Calculated properties

formula, symmetry, system, theory, remark, result
180° domain wall on the (11-20) plane in wurtzite Al0.583In0.417N, -, "armchair IDB, one random alloy configuration, 240 sites", r2SCAN on r2SCAN+rVV10 geometries, not checked against measurements, domain wall formation energy per unit area 264 mJ/m²; average barrier to domain-wall displacement by one step with the wall constrained to stay planar 313 mJ/m²
"Cu2O(100) with 5.6 bridging OH per nm² (a model of copper's native oxide), carrying the product of RuCp2 → C10H9Ru* + H* (by C-H scission, and then H2O leaves to the gas, taking the surface's OH with it)", -, "reaction Ru(C5H5)(C5H4)* + H2 → RuH(C5H4)* + CpH, A = 1.43 nm², P = 10 Pa", transition-state theory on HSE06-D3(BJ)//r2SCAN+rVV10, not checked against measurements; its electronic state is in doubt; the precursor's own reaction is doubtful, "E_a,des of the gaseous product at 250 °C (Arrhenius) 1.35 eV; log10 of the rate coefficient for desorption of the gaseous product in s⁻¹ at 250 °C 4.9"
single gas-phase pair of neutral Sr and Sb atoms, -, lowest-energy electronic state found, scalar-relativistic r2SCAN, -, E(HOMO) at a distance of 1.3 Å -2.36 eV; E(HOMO) at a distance of 1.4 Å -3.32 eV; E(HOMO) at a distance of 1.5 Å -3.32 eV; E(HOMO) at a distance of 1.6 Å -3.32 eV; E(HOMO) at a distance of 1.8 Å -3.38 eV; E(HOMO) at a distance of 2 Å -3.60 eV
a-InGaZnO4 at a low density of 5.24 g/cm³, -, "In atom (bonded to 5 O; 3.44 Å from the defect) at interstitial H (charge -1; as H on metal; nearest metals Ga at 1.6 Å, Zn at 1.8 Å, Ga at 3.0 Å, Zn at 3.2 Å and Ga at 3.3 Å)", r2SCAN meta-GGA, "such values missed their lab check, which had only other elements; a learned potential made the glass; usually not the lowest form at this charge", nuclear quadrupole interaction constant C_Q(¹¹⁵In) -193 MHz; EFG asymmetry parameter η 0.58
amorphous Ga2O3, -, "Ga atom (bonded to 4 O at 1.82 to 1.91 Å) (the lower in coupling of 2 such), defect-free, melt-quenched sample 2", HSE06 on r2SCAN geometries, such values missed their lab check; a learned potential made the glass, ⁷¹Ga quadrupole coupling C_Q (eQV_zz/h) 12.9 MHz
CoOF2 → CoOF + F (gas phase), -, -, B2GP-PLYP-D3(BJ)//ωB97X-D3(BJ), not checked against measurements, 0 K bond dissociation energy 3.15 eV
elementary step AlH(CH3)2* → Al(CH3)2* + H* over Al/Ni-terminated NiAl(110) with 12.8 Al adatoms per nm², -, supercell area of 0.94 nm², harmonic transition-state theory on optB88-vdW//rev-vdW-DF2, the same calculation in rev-vdW-DF2 missed its lab check on clean surfaces' barriers; the surface itself rearranges, log10 k_f(200 °C) in s⁻¹ 10.9; log10 k_f(300 °C) in s⁻¹ 11.4; log10 k_f(400 °C) in s⁻¹ 11.8; log10 of the reaction probability per gas-surface collision at 300 °C 0.0
beta-Si3N4, P63/m, "interstitial Si, in its lowest form at each charge", HSE06 hybrid DFT, the spin is unsure; not checked against measurements, "hydrostatic strain-induced shift in formation energy for charge state q = 0 at ΔV/V = -1.5% 123 meV; hydrostatic strain-induced shift in formation energy for charge state q = 0 at ΔV/V = +1.5% -125 meV; ΔE_form (-2% biaxial strain, (001) plane, q = 0) 287 meV; ΔE_form (+2% biaxial strain, (001) plane, q = 0) -270 meV; ΔE_form (-1% strain, uniaxial stress ∥ [100], q = 0, most stable orientation) -62 meV; ΔE_form (+1% strain, uniaxial stress ∥ [100], q = 0, most stable orientation) -137 meV"